LaF3(0001), ligand transfer F* + HCOOH → HCOO* + HF, which hands HCOO to a top La atom (originally bonded to 9 F), 1.33 nm² cell; RPBE//r2SCAN+rVV10 (remark: not checked against measurements); pre-reaction adsorption energy, negative for a bound state -0.35 eV; net reaction energy including product desorption, relative to the separated reactants 0.41 eV; E(adsorbed products) − E(separated reactants) -0.01 eV; desorption energy (E_des) of the gas-phase product 0.42 eV